Calculated properties

Hg3Cd2S5 in R3m, on the lattice of Hg3Zn2S5
functional: DFT-HSE06
calculated band gap: 1.05 eV

Cd2Hg2Zn4SeS7 in Pm, +4.5% shear strain between [010] and [001]
functional: TM
calculated band gap: 0.81 eV

CuGaSiSe4 in C2, #5
functional: DFT-HSE06
calculated band gap: 2.66 eV

La2NiAs in Pnma
functional: DFT-HSE06
calculated band gap: 0.00 eV

double perovskite Ca2LaNbO6, uniaxial strain ∥ [001]: -1%
functional: DFT-HSE06
calculated band gap: 4.82 eV

GeSiCSn in I2_12_12_1, #24
functional: DFT-r2SCAN
calculated band gap: 0.61 eV

PtPd2Zn6 in C2/m, #12, -2.25% biaxial (001) strain at constant perpendicular cell length
functional: DFT (LDA)
calculated band gap: 0.00 eV

UBiTe in P4/nmm, #129, (001)-plane biaxial strain: +2%
functional: PBEsol+SOC
calculated band gap: 0.00 eV

BaSrZr2O6 in Amm2, #38
functional: PBE0@PBE
calculated band gap: 5.86 eV

Mn2B2Ga in Cmmm, #65
functional: DFT-PBEsol
calculated band gap: 0.00 eV

Al4N3P in R3m, #160
functional: DFT-HSE06
calculated band gap: 0.00 eV

MnFe2Al in P4/mmm, #123, keeping the MnFe2Ga lattice
functional: HISS
calculated band gap: 0.00 eV